First-principles data

| Compound | Case | Method | Remark | Log10 of the uptake rate on Ru(0001) over that on fluorinated Si3N4 (150 °C) |
|---|---|---|---|---|
| bare Ru(0001) versus amorphous Si3N4 with 4.3 F and 4.3 NH per nm² | initial uptake of tricarbonyl(trimethylenemethane)ruthenium with no inhibitor, precursor at 10 Pa | transition-state theory on r2SCAN+rVV10 (no better than guessing on published processes) | this method missed its lab check on sticking probabilities; first steps on ideal surfaces, not a film's selectivity; one patch of a glass that a learned potential made; the slab has a lower form; this approach missed its lab check on selectivity; uptake on Ru(0001) may be too high; uptake on fluorinated Si3N4 may be too low | 15.0 |